Calculated properties

clean GaAs(110), reaction Si2H6(g) → SiH3* + SiH3* (dissociative adsorption; SiH3 goes to the Ga atom and SiH3 to the As atom) at two top atoms that face each other across a trough (bare Ga and bare As), 1.35 nm² cell / r2SCAN+rVV10 / length of the newly formed Si-Ga bond in the product: 2.42 Å / length of the newly formed Si-As bond in the product: 2.34 Å